Calculated properties

We ran r2SCAN ΔSCF on r2SCAN+rVV10 geometries on a C atom (in a molecule with no bond to the surface; bonded to 3 H and C; one of 2 alike) of intact adsorbed Hf(MeCp)2Me(OMe) on amorphous SiO2 with 4.1 OH per nm² (coverage 0.69 per nm²) (remark: its lab check passed, but had no case like this; one small patch, and a learned potential made the glass; the surface is metastable, as it has a lower form) and found that its core-level C 1s binding energy (from the vacuum level of the adsorbate-free surface, calibrated to one measured line) is 290.43 eV.
We ran RPBE ΔSCF on r2SCAN+rVV10 geometries on a C atom (bonded to 3 H and S) of intact adsorbed MeSH on half-monolayer (2×1) phase of O in triply coordinated sites on Mo(110) (surface coverage 0.89 nm⁻²) (remark: its lab check passed, but had no case like this; at best metastable, as a reacted form is lower) and found that its core-level C 1s binding energy (from the Fermi level, calibrated to one measured line) is 285.20 eV.